- LiCu2 in I4/mmm: PET-OMat-S (machine-learned potential) min. optical phonon freq. at Γ (imag. as negative) 172.2 cm-1
- TaNb2TiCo8 in P3m1, +0.5% uniaxial strain parallel to [0001]: DFT (PBE) cell volume per atom 12.6 Å^3/atom